Simulation summary

SevenNet-l3i5 (machine-learned potential) run on C15 Pd2Ca (space group Fd-3m), 4.5 GPa finished: lowest optical-branch frequency at the BZ center (negative for an imaginary mode) = 63.56 cm^-1
Stillinger-Weber (force field) run on CdHg4Se5 (space group Imm2) finished: lowest optical-branch frequency at the BZ center (negative for an imaginary mode) = 41.01 cm^-1
CHGNet 0.3.0 (machine-learned potential) run on B2 ScRu (space group Pm-3m), +1.5% biaxial strain in the (001) plane finished: lowest optical-branch frequency at the BZ center (negative for an imaginary mode) = 104.3 cm^-1
MACE-MPA-0 (machine-learned potential) run on tetragonal TiZrMg2O6 (space group P4/mmm) finished: lowest optical-branch frequency at the BZ center (negative for an imaginary mode) = -285.9 cm^-1
PBEsol run on tetragonal NbP (space group I41md), uniaxial strain ε = -2% along [110] finished: lowest optical-branch frequency at the BZ center (negative for an imaginary mode) = 187.7 cm^-1
PBE run on orthorhombic In3AsSb2 (space group Imm2), +1.5% [100] uniaxial strain, lateral dimensions fixed finished: lowest optical-branch frequency at the BZ center (negative for an imaginary mode) = 40.68 cm^-1
PET-MAD-S 1.6 (machine-learned potential) run on orthorhombic Sn2Ni2TiHf (space group Pmn21), +1.5% equibiaxial strain in (100) finished: lowest optical-branch frequency at the BZ center (negative for an imaginary mode) = 74.36 cm^-1
r2SCAN run on rhombohedral LaBa2SbO6 (space group R-3), +2% equibiaxial strain in (0001) finished: lowest optical-branch frequency at the BZ center (negative for an imaginary mode) = 70.24 cm^-1